RaAc2Sn2GeO10 in P4/mmm by hybrid DFT (HSE06) -> volume per atom 14.6 Å3/atom
Na$_{4}$Au$_{3}$ in I$\bar{4}$3d, no. 220 by r2SCAN+rVV10 -> formation enthalpy -0.16 eV/atom
LiSbS$_{2}$ in Fd$\bar{3}$m, no. 227 by r2SCAN+rVV10 -> volume per atom 20.2 Å3/atom
NaLiRa$_{2}$F$_{6}$ in P4/mmm, no. 123 by DFT (r2SCAN) -> volume per atom 14.5 Å3/atom
Na3TmTl4 in Im-3m by DFT (r2SCAN) (remark: 4f moments left out) -> net magnetic moment μ 0.00 μ_B/atom
CuInCl$_{4}$ in I$\bar{4}$, no. 82 by hybrid DFT (HSE06) -> calculated direct gap E$_{g}$^dir 2.78 eV
Na$_{3}$Al$_{3}$(BO$_{3}$)$_{4}$ in F$\bar{4}$3c, no. 219 by DFT (r2SCAN) -> static relative permittivity 4.0
Be$_{2}$PI in Pna2$_{1}$, no. 33 by DFT (r2SCAN) -> net magnetic moment μ 0.00 μ_B/atom
ThB$_{2}$C in R$\bar{3}$m, no. 166 by r2SCAN+rVV10, from the optical spectrum -> free-carrier plasma frequency ω$_{p}$ 3.94 eV
IrPtB in Fddd by DFT (r2SCAN) -> calculated bandgap energy 0.00 eV
Y$_{3}$Se$_{2}$I$_{2}$ in R$\bar{3}$m, no. 166 by r2SCAN+rVV10 -> volumetric mass density 5.56 g/cm³, energy relative to competing phases 26 meV per atom, cohesive energy of the solid 4.86 eV/atom, DOS(E$_{F}$) 0.58 per eV per atom
Cd(SCN)2 in P21/c by TASK -> calculated smallest vertical gap minus fundamental gap at the TASK level 0.08 eV